DFT (r2SCAN) run on barium calcium niobium oxide (BaCaNb4O12) (P4/mmm) finished: distance to the next valence band = 0.00 eV
DFT (r2SCAN) run on CaLa2B10O19 (C2) finished: distance to the next valence band = 0.01 eV
DFT (r2SCAN) run on otavite (CdCO3) (R-3c) finished: distance to the next valence band = 0.31 eV
r²SCAN+rVV10 run on C8H15ClFNO4 (P-1) finished: distance to the next valence band = 0.00 eV